First-principles data

[r²SCAN + a Boltzmann size-effect model] tetragonal tin monophosphide, (110) single crystal, transport along [1-11], fully diffuse surface scattering (p = 0) (remark: not checked against measurements; its bulk resistivity comes from a calculation that missed its lab check): 295 K resistivity of a square nanowire, 5 nm × 5 nm cross-section = 142 μΩ·cm, 295 K resistivity of a square nanowire, 10 nm × 10 nm cross-section = 85.4 μΩ·cm, 295 K resistivity of a square nanowire, 20 nm × 20 nm cross-section = 57.2 μΩ·cm
[r²SCAN+rVV10] bare Mo(110), reaction HBpin → B(pin)* + H* (HBpin = pinacolborane), 1.12 nm² cell (remark: this method missed its lab check on barriers): reaction barrier from the adsorbed state = 0.07 eV, ETS − E(separated reactants) = -2.05 eV
[HSE06 ΔSCF on r²SCAN+rVV10 geometries] hydroxyl-covered monoclinic HfO2(-111) with OH densities of 2.3 nm⁻² (terminal) and 2.3 nm⁻² (bridging), surface Hf atom (bonded to 7 O; 1.8 Å below the adsorbate-free surface's top heavy atom) beside reacted EtCOOH (split into C3H5O2 (on Hf) and H (on O)), surface coverage 0.76 nm⁻² (remark: its lab check passed, but had no case like this; its calibration, in a metal, may not carry over; other products may be lower; less sure for a transition metal in a compound): Hf 4f7/2 XPS binding energy referred to the vacuum level of the surface before adsorption and calibrated to a single measured peak = 21.49 eV
[DFT (PBEsol)] perovskite SrZrO3, (001) film at +3% biaxial strain, space group Pnma (remark: not checked against measurements): strain energy referenced to the fully relaxed, stress-free cell = 113.5 meV per formula unit, ⟨σ∥⟩ (tension positive) = 8.7 GPa